Computed values

Formula	Symmetry	System	Method	Remark	Lattice strain Δd/d_0 of the (0001) planes [%]
chromium niobium sulfide (CrNbS4)	P-6m2	under biaxial strain of -1% in the (0001) plane	rVV10	doubtful	0.448
magnesium zinc oxide (MgZnO2)	P3m1	under biaxial strain of -1% in the (0001) plane	DFT (PBEsol)	-	1.095
BiTe	P-3m1	-1.2% biaxial strain in the (0001) plane	PBE+D3(BJ)	-	1.349
Ge3Si3N8	P31c	under biaxial strain of +3% in the (0001) plane	DFT (r2SCAN)	-	-1.550
hafnium tin sulfide (HfSn3S8)	R-3m	under biaxial strain of +1% in the (0001) plane	DFT (PBEsol)	-	-0.457
WSSe	P-6m2	+3% biaxial strain in the (0001) plane	PBE+D3(BJ)	-	-1.022
TlInGeCl3I3	R3m	-1% biaxial strain in the (0001) plane	rev-vdW-DF2	-	0.545
V2WMoS8	P-6m2	+0.75% biaxial strain in the (0001) plane	rev-vdW-DF2	-	-0.330
Al4Se3S	P3m1	-1% biaxial strain in the (0001) plane	PBE+D3(BJ)	-	0.540
In2NAs	P3m1	+1.5% biaxial strain in the (0001) plane	DFT (PBE)	-	-1.056
Nb3Mn8Al	P3m1	-1% biaxial strain in the (0001) plane	DFT (PBE)	-	0.967
TiMoS2Te2	P-6m2	under biaxial strain of -1.5% in the (0001) plane	PBE+D3(BJ)	-	1.089